rev-vdW-DF2 run on BH₂OC(CH₃)(CHC(CH₃)(O)) adsorbed on the Co(0001) surface (remark: this method missed its lab check on binding energies) finished: ΔG_ads (harmonic approximation, 200 °C, 10 Pa) = -0.28 eV, ΔG_ads (harmonic approximation, 300 °C, 10 Pa) = 0.04 eV, ΔG_ads (harmonic approximation, 400 °C, 10 Pa) = 0.34 eV
r2SCAN+rVV10//rev-vdW-DF2 run on SiHF₃ adsorbate on Mo₃Si(110), Si-terminated (remark: the same calculation in rev-vdW-DF2 missed its lab check on binding energies) finished: ΔG_ads (harmonic approximation, 200 °C, 10 Pa) = 0.29 eV, ΔG_ads (harmonic approximation, 300 °C, 10 Pa) = 0.54 eV, ΔG_ads (harmonic approximation, 400 °C, 10 Pa) = 0.79 eV
r2SCAN+rVV10//rev-vdW-DF2 run on AlI₃ adsorbed on RhAl(110) exposing both Al and Rh atoms (remark: the same calculation in rev-vdW-DF2 missed its lab check on binding energies; some starts fell apart, so it may be short-lived) finished: ΔG_ads (harmonic approximation, 200 °C, 10 Pa) = -1.99 eV, ΔG_ads (harmonic approximation, 300 °C, 10 Pa) = -1.73 eV, ΔG_ads (harmonic approximation, 400 °C, 10 Pa) = -1.47 eV
rev-vdW-DF2 run on CH2CHCHCO adsorbed on Ru(0001) (remark: this method missed its lab check on binding energies) finished: ΔG_ads (harmonic approximation, 200 °C, 10 Pa) = -1.86 eV, ΔG_ads (harmonic approximation, 300 °C, 10 Pa) = -1.56 eV, ΔG_ads (harmonic approximation, 400 °C, 10 Pa) = -1.25 eV
r2SCAN+rVV10//rev-vdW-DF2 run on CF₄ adsorbate on Mo(110) (remark: the same calculation in rev-vdW-DF2 missed its lab check on binding energies) finished: ΔG_ads (harmonic approximation, 200 °C, 10 Pa) = 0.84 eV, ΔG_ads (harmonic approximation, 300 °C, 10 Pa) = 1.04 eV, ΔG_ads (harmonic approximation, 400 °C, 10 Pa) = 1.24 eV
r2SCAN+rVV10//rev-vdW-DF2 run on iPr-dad adsorbed on Si-terminated CoSi2(111), iPr-dad: 1,4-diisopropyl-1,4-diazabutadiene (remark: the same calculation in rev-vdW-DF2 missed its lab check on binding energies) finished: ΔG_ads (harmonic approximation, 200 °C, 10 Pa) = -1.40 eV, ΔG_ads (harmonic approximation, 300 °C, 10 Pa) = -1.07 eV, ΔG_ads (harmonic approximation, 400 °C, 10 Pa) = -0.74 eV
RPBE//rev-vdW-DF2 run on TiF4 adsorbed on Si/Ti-terminated C54-TiSi2(131) (axes a < b < c) (remark: the same calculation in rev-vdW-DF2 missed its lab check on binding energies; some starts fell apart, so it may be short-lived) finished: ΔG_ads (harmonic approximation, 200 °C, 10 Pa) = -0.33 eV, ΔG_ads (harmonic approximation, 300 °C, 10 Pa) = -0.08 eV, ΔG_ads (harmonic approximation, 400 °C, 10 Pa) = 0.17 eV
optB88-vdW//rev-vdW-DF2 run on PF₃ adsorbate on NiSi₂(111), Si-terminated (remark: the same calculation in rev-vdW-DF2 missed its lab check on binding energies) finished: ΔG_ads (harmonic approximation, 200 °C, 10 Pa) = 0.78 eV, ΔG_ads (harmonic approximation, 300 °C, 10 Pa) = 1.01 eV, ΔG_ads (harmonic approximation, 400 °C, 10 Pa) = 1.23 eV